Calculated properties

We ran r2SCAN+rVV10 on SiH₂I₂ on α-quartz SiO₂(0001) with 9.7 geminal silanols per nm² (coverage 0.70 per nm², intact) and found that its min. nonbonded d(I···O), I in adsorbate, O in surface is 3.62 angstrom, its largest I-Si bond length change upon adsorption is 0.011 angstrom and its largest Si-H bond length change upon adsorption is 0.000 angstrom.